DFT results

With HSE06-D3(BJ)//r2SCAN+rVV10, we obtain for the etch step (*O)2SiF2 + ClF3(g) → (*O)SiF3 + *OClF2 (ClF3 breaking the Si-O back bond; once the site has reacted with 1 HF) on low-cristobalite SiO2(101) surface with 4.9 F per 100 Å² (1.63 nm² cell) (remark: r2SCAN+rVV10 missed its lab check on barriers; a lower path may exist) a barrier height ΔE‡ above the adsorbed pre-reaction complex of 0.99 eV, a transition-state energy relative to the separated reactants of 0.73 eV and an effective barrier (largest energy rise from an earlier to a later state along the pathway) of 1.02 eV.
With r2SCAN+rVV10, we obtain for perovskite BaTiO3 with 2 Y for Ba and 1 Ba vacancy in 8 formula units (lowest arrangement found, stress-free, space group P4mm) (remark: not checked against measurements; functionals give different forms of the perovskite cell) an average length of the bonds to barium of 2.797 Å, a length of the shortest bond to any barium atom of 2.609 Å, an effective CN of Ba atoms of 11.0, a maximum atomic displacement of Ba relative to its ideal position of 0.18 Å, an average length of the bonds to yttrium of 2.403 Å and a length of the shortest bond to any yttrium atom of 2.331 Å.
With PBE0-D3(BJ)//ωB97X-D3(BJ), we obtain for the gas-phase DEA reaction ZrO(OH) + e⁻ → Zr(OH) + O⁻ (remark: not checked against measurements) a thermochemical onset at 0 K of 6.36 eV.
With optB88-vdW//rev-vdW-DF2, we obtain for SiH2 adsorbed on the Mo(110) surface (remark: the same calculation in rev-vdW-DF2 missed its lab check) an E_f (vs. SiH4(g), H2(g)) of -1.67 eV.
With ωB97M-V//ωB97X-D3(BJ), we obtain for Cl⁺ fragment ion production via e⁻ + SbCl2(NCO) → SbCl(NCO) + Cl⁺ + 2e⁻ in the gas phase (remark: not checked against measurements) a thermochemical onset at 0 K of 16.36 eV.
With r2SCAN+rVV10, we obtain for Hf0.5Zr0.5O2 (polar orthorhombic, No. 29) doped with In and Ta on 3.12% and 3.12% of the cation sites respectively (stress-free, one quasi-random Hf15Zr15InTaO64 cell, uniform polarization reversal through the tetragonal structure) (remark: this method missed its lab check; real films switch at far lower fields) a forward-switching intrinsic E_c, from the steepest gradient of the energy–polarization path of 14.3 MV/cm and an intrinsic coercive field from the maximum slope of the switching path, backward of 15.0 MV/cm.
With PBE0-D3(BJ), we obtain for the gas-phase reaction SiMe3(NC4H8) + HF → SiMe3F + pyrrolidine (NC4H8: pyrrolidino) (remark: not checked against measurements) a ΔrH(298 K) of -83.3 kJ/mol and an entropy change of the reaction at 298 K and 1 bar of 24 J/(mol K).
With transition-state theory on r2SCAN+rVV10 (no better than guessing on published processes), we obtain for the initial uptake of methoxo(methyl)bis(methylcyclopentadienyl)hafnium after the inhibitor (dimethylamino)trimethylsilane (100 Pa; a layer with a one-molecule gap in each cell wherever it stays) on bare W(110) versus amorphous Si3N4 with 4.3 NH2 and 4.3 NH per nm² (precursor at 10 Pa) (remark: this method missed its lab check on sticking probabilities; first steps on ideal surfaces, not a film's selectivity; one patch of a glass that a learned potential made; the slab has a lower form; this approach missed its lab check on selectivity; uptake on W(110) is rough) a log10 of the W(110)/Si3N4 uptake rate ratio at 150 °C of 8.5 and a log10 of the W(110)/Si3N4 uptake rate ratio at 250 °C of 8.6.
With RPBE//rev-vdW-DF2, we obtain for the reaction Ir(hfac)(CO)* → Ir(hfac)* + CO* on Ir(111) (hfac: hexafluoroacetylacetonate) (remark: the top lies below the separated reactants or products) an activation energy (E_a) relative to the adsorbed reactant state of -0.59 eV.
Calculations on SiGe (F-43m) at a substitutional N doping level of 7.3×10²⁰ cm⁻³ (Si-site dopant fraction x = 3.12%) (ordered alloy, periodic array of neutral dopants, at the undoped r2SCAN lattice, no spin-orbit coupling) with TASK on r2SCAN geometries (remark: not checked against measurements) yield a conduction-band velocity normalised to the undoped value, after correction for supercell folding, at the energy to which one electron per dopant would fill the band of 0.82, an unfolded conduction-band spectral weight at the Fermi level expected for one electron per dopant of 62 %, a N contribution to the conduction band at the energy reached by filling it with one electron per dopant of 6.3 % and a replaced-atom character of the undoped conduction band at the energy corresponding to a filling of one electron per dopant of 1.5 %.
Calculations on the aqueous cleavage of the B-O bond of [B(OH)F2-OSiH3]⁻ (a cluster model of borosilicate glass) by water (3 further explicit waters, in pure water, dissociative path) with ωB97M-V/SMD//B3LYP-D4 (remark: this method missed its lab check; no saddle was found, so a constrained structure stands in for it) yield an electronic energy of the first transition state relative to the separated reactants (B-O breaks) of 68.3 kJ/mol and an E_elec of the B–O bond-forming transition state TS2 relative to the sum of the isolated reactant energies of 53.9 kJ/mol.
With ωB97M-V/C-PCM//B3LYP-D4, we obtain for H3PO4-assisted hydrolysis of the Si–N bond in the SiCN cluster model Si(OH)3-NHCH3 in aqueous solution (3 further explicit waters, etchant at 1 mol/L, associative path) (remark: this method missed its lab check) a free energy of the pre-reaction complex with respect to the isolated reactants at 25 °C of -13.4 kJ/mol, a free energy of the Si–O bond-forming transition state TS1 relative to the isolated reactants at 25 °C of -1.9 kJ/mol, a free energy of intermediate 1 (adduct) at 25 °C with respect to the separated reactants of -11.4 kJ/mol, a Gibbs free energy of the second intermediate (adduct) relative to the separated reactants at 25 °C of -15.5 kJ/mol, a ΔG(separated reactants → Si-N cleavage TS3) at 25 °C of -1.0 kJ/mol and a Gibbs free energy of the product complex relative to the separated reactants at 25 °C of -83.2 kJ/mol.
Calculations on SrPb3 (Pm-3m) (r2SCAN structure) with r2SCAN + Boltzmann transport with a constant mean free path (remark: this method missed its lab check; the lattice has imaginary phonons at 295 K in one or more functionals) yield a weak-field ordinary Hall coefficient at 295 K of -29.0 ×10⁻¹⁰ m³/C.
Calculations on one Ne atom in amorphous HfO2 network (at one cell's bottleneck, in a ring of 4 Hf and 4 O atoms, centred 1.47 Å from the nearest atom of the undisturbed glass, closest contact Ne to O 2.12 Å) with rev-vdW-DF2 on r2SCAN+rVV10 geometries (remark: not checked against measurements; a learned potential made the glass; bonds of the glass change) yield a permeation activation energy E_P (maximum along the most favorable pathway through the glass, measured from the free gas) of 3.09 eV and an overall diffusion barrier along the optimal minimum-energy path (MEP) through the glass, referenced to the lowest-energy site of 2.87 eV.
With PBEsol on r2SCAN+rVV10 geometries, we obtain for a free-standing θ-Al2O3(100) slab (C2/m) with 6 cation layers (indexed on a 11.8 × 2.9 × 5.6 Å cell, 2×1 cell, with 2 NH3 taken up on each face per 33 Å² cell) (remark: not checked against measurements; some molecules are loosely bound and turn easily; sensitive to the arrangement of H) a size of the vacuum-level shift from one face to the other of 0.00 eV.
With rev-vdW-DF2, we obtain for C2H6* dissociation to 2 CH3* on the Si/Ti termination of Ti5Si3(0001) (remark: the program warned about an electronic state) a length of the breaking C-C bond at the TS of 2.29 Å, a ν‡ (magnitude of the imaginary frequency, fixed slab) of 646 cm^-1 and a ZPE correction to E_a,fwd of -0.18 eV.
Calculations on Ta36Si24N40 with an amorphous structure (melt-quenched) with PBEsol (remark: a learned potential made the glass) yield a ρ of 9.63 g/cc.
Calculations on C at the coincidence interface of Cu(111) with C-terminated 3C-SiC(-1-1-1) (substituting for Cu 0.4 Å from the interface plane, one solute atom per 0.72 nm², matched at 13:9 surface cells, rotated by 13.9°, SiC strained by -1.4% and -1.4%) with r2SCAN (remark: not checked against measurements; an idealized interface, with no sites tried inside the SiC; the solute relaxes over 1 Å off that site) yield an impurity segregation energy, bulk Cu interstitial site as zero (negative = exothermic segregation) of -0.09 eV.
Calculations on the etch step (*Si)(*SiH)SiF2 + HF(g) → (*SiH)SiF3 + *SiH (HF breaking the Si-Si back bond; once the site has reacted with 1 HF) on Si(110) with a monolayer of H (one on each outermost Si atom) (1.25 nm² cell) with transition-state theory on RPBE//r2SCAN+rVV10 (remark: r2SCAN+rVV10 missed its lab check on barriers; a higher saddle may lie on the way) yield a log₁₀ of the barrier-crossing rate (s⁻¹ per free site) from the gas phase at 25 °C and 1 Torr of -18.8, a log₁₀ of the barrier-crossing rate (s⁻¹ per free site) from the gas phase at 250 °C and 1 Torr of -9.6 and a log₁₀ of the barrier-crossing rate (s⁻¹ per free site) from the gas phase at 600 °C and 1 Torr of -4.6.
Calculations on perovskite BaTiO3 ((001) film clamped to the lattice of SrVO3, space group P4mm, pseudocubic axes a ≤ b) with LDA (remark: not checked against measurements; the cell is polar, so this may be a frozen ferroelectric's response) yield a P_ion (formal charges) of 40.9 μC cm⁻².
Calculations on Sr-substituted ZnO in the rocksalt structure (Sr cation-site fraction 8.33%) (stress-free, one quasi-random Zn44Sr4O48 cell) with r2SCAN+rVV10 yield an average effective coordination number of Zn of 5.4, an average bond distance of Zn to its bonded neighbors of 2.114 Å, an average effective coordination number of Sr of 6.0, an average bond distance of Sr to its bonded neighbors of 2.416 Å, an average effective coordination number of O of 5.3 and an average bond distance of O to its bonded neighbors of 2.122 Å.
Calculations on gaseous CH2=C=CH2⁺ (doublet, cation of: allene) with ωB97X-D3(BJ) yield a partial charge per CH2 group (Hirshfeld) of 0.42 e, a Hirshfeld partial atomic charge on the carbon without a bonded hydrogen neighbour of 0.17 e, a Hirshfeld spin population ρ_s of each CH2 group of 0.38 and a Hirshfeld spin density on the carbon bearing no hydrogen atoms of 0.24.
With optB88-vdW//rev-vdW-DF2, we obtain for the reaction Rh(hfac)* → Rh(CF3C(O)CC(CF3)O)* + H* on Rh(111) (hfac: hexafluoroacetylacetonate) (remark: this method puts whole depositions too far uphill) a ΔE of reaction with adsorbates at infinite separation of 0.07 eV.
With LC-ωPBE-D3(BJ)/SMD//B3LYP-D4 with no outer waters, we obtain for [Mo(OH)4(H2O)2](aq) + HF(aq) = [MoF(OH)3(H2O)2](aq) + H2O (remark: not checked against measurements, and ωB97M-V/SMD's mean absolute error on binding constants is 8.1 log units) a logarithm of the equilibrium constant (log_10 K) at 25 °C of 9.1.